Simulation summary

With HISS, we obtain for a Si vacancy near the SiO2/SiC (4H) interface on the polar faces, structure model 4 (1.3 Å deep in 4H-SiC from interface 2, SiO2 on the (000-1) C face, 4-fold C-coordinated site) (remark: one site in one model; a metastable level in HSE06; the defect moves or rebonds away from this site; includes a wider rearrangement of the stack; its rebonding leaves an atom further out short of a bond; the same calculation in HSE06 missed its lab check) an E_t − E_v (0/-1), 4H-SiC of 2.72 eV.